Computed values

HSE06+D3 run on InSb3Se6 (space group R3m) finished: formation energy = -0.36 eV atom⁻¹
DFT-r2SCAN run on AgCrF6 (space group P-1) finished: bulk modulus = 30 GPa
DFT-HSE06 run on Na2ZnSiTe4 (space group I-4) finished: calculated band gap Eg = 2.40 eV
DFT-r2SCAN run on GaAlO3 (space group R-3) finished: G = 127 GPa, modulus of elasticity = 325 GPa
DFT-HSE06 run on La4AuTe3 (space group Cmmm) finished: calculated band gap Eg = 0.00 eV
r2SCAN+rVV10 run on AgIn2AsTe2 (space group Cc) finished: formation energy = -0.30 eV atom⁻¹
r2SCAN with the coupling to phonons run on HfZr2N3 (space group P-3m1) finished: Sommerfeld constant γ from r2SCAN = 8.30 mJ/(mol K²)
r2SCAN+rVV10 run on Sc5SbTe4 (space group I4/m) finished: volume per atom = 25.2 Å3/atom
DFT-r2SCAN run on MnFeCo6 (space group Amm2) finished: second-largest principal plasma energy ħω_p as a fraction of the largest = 1, solar-weighted absorptance of a planar surface = 35 %, visible light transmission (VLT) at 200 nm film thickness = 0.00 %, quasi-static Q_LSPR (−ε1/ε2) at 555 nm = 0.10, 555 nm reflectivity = 56 %, difference in %R between polarizations (λ = 555 nm) = 1 points
r2SCAN's bands fitted to HSE06's (with spin-orbit coupling) run on Mg3CdSe4 (space group P-43m) finished: E_CBM − E_VBM of the bands used (HSE06+SOC) = 2.90 eV
r2SCANh, of the electrons alone, at long wavelengths run on alpha-lithium aluminate (space group R-3m) finished: birefringence = 0.047, real part of the refractive index = 1.691; vs experiment: LiAlO2 (orthorhombic, Pna21): refractive index 1.615 (at 589 nm, greatest principal value)
r2SCAN+U run on Ba2NpMoO6 (space group I4/m) finished: calculated minimum direct band gap = 1.06 eV
DFT-r2SCAN run on CdAl4As4S (space group R3m) (remark: without LO-TO splitting) finished: highest optical phonon frequency at Γ = 457 cm-1
DFT-r2SCAN run on DyFe5B2 (space group Immm), (010) facet finished: γ_surf = 2.30 J/m^2
r2SCAN+rVV10 run on ZrSeS (space group P3m1) finished: largest eigenvalue of κ_lat (r2SCAN, phonon BTE, T = 300 K) = 12.56 W/mK
DFT-HSE06 run on MgSnAsP (space group Cc) finished: calculated band gap Eg = 1.69 eV
DFT-r2SCAN run on Ni7Al (space group I4/mmm) finished: formation energy = -0.20 eV atom⁻¹
DFT-r2SCAN run on Mg2Tl (space group P-62m), (30-32) facet finished: work function φ = 3.73 eV
r2SCAN+rVV10 run on LiCu5I6 (space group P3m1) finished: net magnetic moment μ = 0.00 Bohr magnetons per atom
DFT-r2SCAN run on In2SbP (space group I-42d), (110) facet finished: γ_surf = 0.55 J/m^2
DFT-PBEsol run on Ba3BiN (space group P63/mmc), temperature: 300 finished: maximum directional κ_lat at room temperature from the phonon BTE with PBEsol force constants = 2.34 W/mK, orientation-averaged κph at room temperature with all elements monoisotopic, from PBEsol Boltzmann transport = 1.28 W/mK, 4ph share of the total scattering rate of heat-carrying phonons in a PBEsol phonon BTE calculation at room temperature = 15.2 %, phonon mean free path at 50% cumulative lattice thermal conductivity at room temperature (BTE, PBEsol) = 8.2 nm, κL along a at room temperature (PBEsol, phonon BTE) = 0.74 W/mK, lattice thermal conductivity along the b axis at room temperature from the Boltzmann transport equation with PBEsol = 0.74 W/mK
r2SCAN+U run on Ba3FeMoO7 (space group I4mm) finished: D_calc = 6.28 g/cc, energy relative to competing phases = 2 meV/atom
DFT-r2SCAN run on BeInAlTe4 (space group I-4) finished: G = 22 GPa, modulus of elasticity = 54 GPa
r2SCAN+rVV10 run on Y10In3Bi3 (space group P-62m) finished: volume per atom = 28.9 Å3/atom
DFT-r2SCAN run on MoGeSi (space group I4mm) finished: formation energy = -0.26 eV atom⁻¹
DFT-HSE06 run on ZrSnSe4 (space group Imm2) finished: calculated minimum direct band gap = 1.28 eV
r2SCAN+rVV10 run on Hf6RePb2 (space group P-62m), (10-10) facet finished: γ_surf = 1.58 J/m^2
r2SCAN+rVV10 run on Nd3Mg2Sb3 (space group P6_3/mcm) finished: volume per atom = 27.9 Å3/atom
DFT-PBEsol run on Li4YAs2 (space group R-3m), (0001) facet finished: γ_surf = 0.59 J/m^2
r2SCAN+rVV10 run on Rb2HgGeTe4 (space group I-42m) finished: volume per atom = 34.8 Å3/atom
DFT-r2SCAN run on Pb3SiO8 (space group P3_221) finished: D_calc = 8.59 g/cc, energy relative to competing phases = 217 meV/atom, atomization energy per atom = 4.25 eV atom⁻¹
DFT-r2SCAN run on SrCaYRuO6 (space group Pc) finished: D_calc = 5.20 g/cc, energy relative to competing phases = 17 meV/atom, atomization energy per atom = 5.86 eV atom⁻¹